First-principles data

GAM gives CdGa4Bi4S [Cm] a theoretical highest occupied to lowest unoccupied eigenvalue gap of 0.000 eV.